{"formula": "Pb (single atom) / free-standing pristine 1L 1H-MoS₂", "case": "adatom at its adsorption site, supercell with 81 sheet atoms", "xc": "HSE06+rVV10 on r2SCAN+rVV10 geometries", "HOMO level, with the atom-side vacuum level as zero [eV]": -4.72, "LUMO energy referenced to vacuum at the atom-bearing face [eV]": -4.02}
{"formula": "one Ru atom on a perfect, vacancy-free 1T-HfS₂ ML sheet (freestanding)", "case": "adatom at its adsorption site, supercell with 48 sheet atoms", "xc": "r2SCAN+rVV10", "HOMO level, with the atom-side vacuum level as zero [eV]": -6.06, "LUMO energy referenced to vacuum at the atom-bearing face [eV]": -4.76}